When ordered TiMoSe0.5Te3.5 (P3m1, no. 156) ((0001) biaxial strain, ε = -0.8%) is calculated with optB86b-vdW, the average DOS within approximately ±0.4 eV of the Fermi level is 0.503 states/eV per atom.